Computed values

| Crystal | Space group | Method | Result |
|---|---|---|---|
| PdAu4In | C2/m, no. 12 | DFT (r2SCAN) | DOS at the Fermi level (SOC included) 0.30 per eV per atom |
| Sr2Pd6AuSb | C2/m, no. 12 | DFT (r2SCAN) | DOS at the Fermi level (SOC included) 0.37 per eV per atom |
| NbPt4Zn3 | P4/mmm, no. 123 | DFT (r2SCAN) | DOS at the Fermi level (SOC included) 0.30 per eV per atom; cohesive energy per atom with spin-orbit coupling (SOC) 4.55 eV/atom |
| ZrAuAl2 | Cmcm | DFT (r2SCAN) | DOS at the Fermi level (SOC included) 0.57 per eV per atom |